Calculated properties

gas-phase dissociative electron attachment e⁻ + TiH(iPr)3 → Ti(iPr)3⁻ (rearranged) + H by PBE0-D3(BJ)//ωB97X-D3(BJ) (remark: not checked against measurements) => thermochemical onset at 0 K 2.26 eV
electron-impact cracking of OsF5 gas to OsF4⁺ + F + 2e⁻ by CCSD(T)//ωB97X-D3(BJ) (remark: not checked against measurements; a ground state's spin is unsure) => thermochemical onset at 0 K 14.37 eV
gas-phase dissociative ionization e⁻ + BMe2(dmae) → BMe2⁺ + dmae + 2 e⁻, dmae: 2-dimethylaminoethoxo by r2SCAN-D4//ωB97X-D3(BJ) (remark: not checked against measurements) => thermochemical onset at 0 K 11.45 eV
gas-phase dissociative ionization e⁻ + In(NH2)(NHtBu)2 → In(NHtBu)2⁺ + NH2 + 2 e⁻ by B2GP-PLYP-D3(BJ)//ωB97X-D3(BJ) (remark: not checked against measurements) => thermochemical onset at 0 K 8.91 eV